DFT results

crystal; space group; case; functional; formation energy [eV]
ZnGaSnSb3; Imm2; neutral Sb-on-Sn antisite, 30-atom cell, from the pure elements; DFT-PBEsol; 0.8